First-principles data

## MgGeN2 in P3m1, #156
DFT-PBE results
lowest zone-centre optic mode frequency (negative when imaginary): 157.9 cm⁻¹

## HfZrS2Se2 in P-3m1
MACE-MPA-0+D3(BJ) (machine-learned potential) results
lowest zone-centre optic mode frequency (negative when imaginary): 22.87 cm⁻¹